When Pd on Al's site in wurtzite AlN (P63mc) (charge -1, spin 1, about Cs symmetry, nucleus: Al with 4 N at 1.84 to 1.90 Å, 3.17 Å from the atom with the most spin, mean of 2 alike) is calculated with HSE06, the ²⁷Al CQ is -4.78 MHz, the EFG asymmetry parameter η is 0.26, the atomic spin population (Voronoi partitioning) is 0.004 electrons, the s-projected spin magnetization within the atom's PAW sphere is -0.001 electrons, the p-projected spin magnetization within the atom's PAW sphere is -0.001 electrons and the d-projected spin magnetization within the atom's PAW sphere is 0.003 electrons.
When the Ta interstitial in sapphire (alumina) (charge +1, spin 1, about S6 symmetry, nucleus: Al with 6 O at 1.85 to 1.98 Å, 5.15 Å from the atom with the most spin, mean of 6 alike) is calculated with HSE06, the ²⁷Al CQ is 2.39 MHz, the EFG asymmetry parameter η is 0.80 and the atomic spin population (Voronoi partitioning) is 0.000 electrons.